DFT results

monoclinic Ba3Ca2Si2N6 (C2/c), (11-1) surface plane, half a plane of Ca termination above N, from the bulk band edges; HSE06 hybrid DFT; conduction band minimum below the vacuum level -0.4 eV